First-principles data

We ran r²SCAN on rhombohedral CsScSe2 (cesium scandium selenide) (No. 166) (temperature: 600, doping: 21) and found that its electron conductivity effective mass at n = 10²¹ cm⁻³ and 600 K is 0.77 m_e, its Fermi surface complexity factor at an electron concentration of 10²¹ cm⁻³ and 600 K is 3.0, its (S²σ)_max for electron doping (CRTA, τ = 10 fs, T = 600 K) is 33.5 μW/(cm K²), its doping-optimised n-type power factor along the most favourable axis at 600 K for a 10 fs scattering time is 40.8 μW/(cm K²), its thermoelectric power factor (PF) anisotropy ratio, best/worst axis, with electron doping optimized for the best axis (T = 600 K) is 2.3 and its inertial (conductivity) effective mass at 10²¹ holes/cm³ and 600 K is 1.05 m_e.